Calculated properties

We ran r2SCAN meta-GGA on oxygen vacancy (V_O) in the vicinity of the Al2SiO5/GaN(0001) interface (1.5 Å into a-Al2SiO5 from interface 2, N-face GaN(000-1)/a-Al2SiO5, site bonded to 2 Al and 1 Si) (remark: one site in one model; shallow levels aren't counted; the defect moves or rebonds away from this site; its rebonding leaves an atom further out short of a bond; a lower structure may be missing) and found that its stable charge across the gap of GaN is 2 e.
We ran HISS on substitutional Al on the Ga site near the interface of Al0.25Ga0.75N grown pseudomorphically on GaN(0001) (1.6 Å into the GaN from interface 2 (N-face (000-1) GaN against Al0.25Ga0.75N), site bonded to 4 N) (remark: one site in one model; shallow levels aren't counted) and found that its stable charge across the gap of GaN is 0.00 e.
We ran TASK on substitutional Al on the Ga site near the interface of Al2O3 on GaN(0001) (0.8 Å inside GaN from its Ga-polar (0001) interface with Al2O3 (interface 1), bonded to 3 N and 1 O) (remark: one site in one model; shallow levels aren't counted) and found that its stable charge across the gap of GaN is 0.00 e.
We ran HISS on the C_N defect near the interface of Si3N4 with the polar faces of GaN (6.0 Å deep in GaN, interface 2, N-face (000-1) GaN/Si3N4) (remark: one site in one model; shallow levels aren't counted) and found that its stable charge across the gap of GaN is -1 e.